[BEEF-vdW] Ag7Cu2 (C2/m), neutral Cu_{Ag} center (site 2 of 4), 36-atom cell, Cu-rich (remark: doubtful: it includes the strain energy of another functional's geometry): defect formation energy = 0.19 eV
[HSE06] Ti2Co3Ge (P63/mmc), (10-10) surface, 8.3 Å film: WF = 4.02 eV
[r2SCAN+SOC] NbW6Mo5 (Immm), (001) surface, 13.4 Å film (remark: doubtful: it includes the strain energy of another functional's geometry): surface energy = 3.30 J m⁻²
[r2SCAN] filled skutterudite SrPt4Ge12, Al_{Ge} center, 1 in 24: energy of substitution = -0.02 eV
[r2SCAN-L] MgLaNi2Si2 (C2/m), Zn_{Ni} center, 1 in 8: near-Fermi-level density of states (DOS, window half-width ≈ 0.4 eV) = 0.567 states/eV per atom
[r2SCAN] Sc4C2F (R-3m), neutral V_{Sc} center (6-fold site), 28-atom cell, from the pure elements: defect formation energy = 2.69 eV
[HSE06] Au8Ag (I4/mmm), (110) surface, 6.1 Å film: computed energy band gap = 0.00 eV
[r2SCAN+D3(BJ)-ATM] Hf2SnS2Se4 (P3m1), P_{Se} center (site 2 of 4), 1 in 16 (remark: doubtful: the moment doesn't fit the electron count, so bands are partly filled on this k-mesh): total spin magnetic moment of the cell = 0.556 Bohr magnetons, maximum site-projected spin moment = 0.125 Bohr magnetons
[r2SCAN] Sc4Rh2CuZn (R-3m), (10-10) surface, 5.3 Å film: WF = 3.41 eV
[PET-OMAD-S (machine-learned potential)] Zr3NbC2N2 (P-6m2), W_{Nb} center, 1 in 4: energy of substitution = 0.73 eV
[PBEsol] SrPtZn, (10-10) film, about 12 Å thick (on the ordered crystal's own axes), with La for the outermost Sr (remark: doubtful): near-Fermi-level density of states (DOS, window half-width ≈ 0.2 eV) = 0.447 states/eV per atom
[r2SCAN+D3(BJ)] TaWS3Te, Br substituting for Te in a sheet, 1 in 6 (remark: doubtful): WF = 5.78 eV
[PET-MAD-S 1.6 (machine-learned potential)] BaY2S3 (P-3m1), Sc_{Y} center, 1 in 8: energy of substitution = 0.59 eV
[PBEsol] ordered Hf0.75Zr0.25Fe (P4/mmm), Co_{Fe} center (next to 4 Hf and 4 Zr), 1 in 16: lattice parameter a = 3.103 Å, c-axis length = 12.45 Å, mean dopant-site bond length (CN = 8) = 2.698 Å, relative variation of the volume per atom = 0.146 %
[PBEsol+DMFT] rutile GeO2 (P42/mnm), Ni substituting for Ge, 1 in 16: largest long-lived d-shell local moment in the paramagnetic state = 0.181 Bohr magnetons, max. d-shell μ_inst = 1.176 Bohr magnetons
[r2SCAN] BaCa3Pd (I4mm), (100) surface, 8.6 Å film: surface energy = 0.47 J m⁻²
[HSE06] Zr2Co2Al (P4/mbm), (100) surface, 13.7 Å film: near-Fermi-level density of states (DOS, window half-width ≈ 0.2 eV) = 0.481 states/eV per atom
[PET-OMat-S (machine-learned potential)] In2Ga2Al2N3AsP2 (P1): polycrystalline shear modulus in the Voigt-Reuss-Hill approximation = 45.47 GPa, Hill Young's modulus E_H = 116.7 GPa, highest Γ-point phonon frequency of the simulation cell = 515.5 cm^-1, energy relative to the composition-weighted average of Ga4Al2N3AsP2 and In4Al2N3AsP2 in their R3 forms = -49.31 meV atom⁻¹, Poisson's ratio (Voigt–Reuss–Hill average) = 0.283, empirically estimated Vickers hardness = 6.866 GPa
[r2SCAN+SOC] WPtAu (P4/nmm), (100) surface, 6.9 Å film: WF = 4.85 eV
[PBEsol] β-selenium dioxide (Pmc21), As_{Se} center (site 1 of 2), 1 in 8: total spin magnetic moment of the cell = 1 Bohr magnetons, maximum site-projected spin moment = 0.350 Bohr magnetons
[PBEsol] CaMg3Cu3 (P63/m), (0001) surface, 4.2 Å film: WF = 2.87 eV
[HSE06] ordered PbS0.4Se0.6 (Immm): lattice parameter a = 4.302 Å, b lattice parameter = 6.099 Å, c-axis length = 21.54 Å, crystallographic density D_x = 7.857 g/cm3, mean NN distance = 3.012 Å, shortest interatomic contact = 2.978 Å
[r2SCAN+rVV10] SrMgSn (Pnma), (010) surface, 4.9 Å film: WF = 2.90 eV
[HSE06] trigonal Na3InCl6, (0001) surface, 6.2 Å film: computed direct gap E_g,dir = 5.500 eV